With r2SCAN meta-GGA, we obtain for a Zn atom (bonded to 4 O at 1.87 to 2.01 Å) in amorphous InGaZnO4 cooled from the melt at 270 K/ps (quenched sample no. 3, free of defects) (remark: such values missed their lab check; a learned potential made the glass) a quadrupole coupling C_Q of ⁶⁷Zn of -21.8 MHz and a field-gradient asymmetry η of 0.78. With r2SCAN meta-GGA, we obtain for a Zn atom (bonded to 3 O and 1 H; to 4 O without the defect; 1.70 Å from the defect) at an O vacancy holding one H (charge -1; as H on metal; the missing O was bonded to 2 Ga and 2 Zn; nearest metals Zn at 1.9 Å, Ga at 2.1 Å, Ga at 2.1 Å, Zn at 2.2 Å and Zn at 3.2 Å) in amorphous Ga-Zn oxide (Ga:Zn = 1:1) (remark: such values missed their lab check; a learned potential made the glass; metals trap two of the electrons, and in HSE06 such forms are almost never as stable as charge +1; the sign means little, as η is near 1) a quadrupole coupling C_Q of ⁶⁷Zn of 13.7 MHz and a field-gradient asymmetry η of 0.90. Calculations on a Zn atom (bonded to 4 O; 3.13 Å from the defect) at interstitial H (charge +1; as a hydroxyl; nearest metals Zn at 2.2 Å, Zn at 2.4 Å, Zn at 2.5 Å, Ga at 2.5 Å and In at 2.7 Å) in amorphous In-Ga-Zn oxide (In:Ga:Zn = 1:1:2) with HSE06 on r2SCAN geometries (remark: such values missed their lab check; a learned potential made the glass) yield a quadrupole coupling C_Q of ⁶⁷Zn of 19.7 MHz. Calculations on a Zn atom (bonded to 4 O; 3.98 Å from the defect) at an O vacancy (charge 0; the missing O was bonded to 2 In and 2 Zn; nearest metals Zn at 1.6 Å, In at 2.0 Å, Zn at 2.1 Å, In at 2.3 Å and Zn at 3.4 Å) in amorphous InZnO_x (In/Zn = 1/1) with LAK on r2SCAN geometries (remark: such values missed their lab check; a learned potential made the glass; it may ionize in a larger cell) yield a quadrupole coupling C_Q of ⁶⁷Zn of -24.4 MHz. Calculations on a Zn atom (bonded to 4 O at 1.93 to 1.99 Å) in non-crystalline In–Ga–Zn oxide with [In]:[Ga]:[Zn] = 4:2:3 (quenched sample no. 4, free of defects) with r2SCAN with semicore states (remark: such values missed their lab check; a learned potential made the glass) yield a quadrupole coupling C_Q of ⁶⁷Zn of 21.1 MHz. Calculations on a Zn atom (bonded to 4 O at 1.89 to 2.19 Å) in amorphous InZnO_x (In/Zn = 1/3) (quenched sample no. 2, free of defects) with LAK on r2SCAN geometries (remark: such values missed their lab check; a learned potential made the glass) yield a quadrupole coupling C_Q of ⁶⁷Zn of 29.1 MHz. With LAK on r2SCAN geometries, we obtain for a Zn atom (bonded to 4 O at 1.91 to 2.11 Å) in non-crystalline In–Ga–Zn oxide with [In]:[Ga]:[Zn] = 1:3:2 (quenched sample no. 5, free of defects) (remark: such values missed their lab check; a learned potential made the glass) a quadrupole coupling C_Q of ⁶⁷Zn of 23.7 MHz. With r2SCAN meta-GGA, we obtain for a Zn atom (bonded to 4 O at 1.97 to 2.07 Å) in non-crystalline In–Ga–Zn oxide with [In]:[Ga]:[Zn] = 1:1:4 (quenched sample no. 2, free of defects) (remark: such values missed their lab check; a learned potential made the glass; the sign means little, as η is near 1) a quadrupole coupling C_Q of ⁶⁷Zn of 16.2 MHz and a field-gradient asymmetry η of 0.96.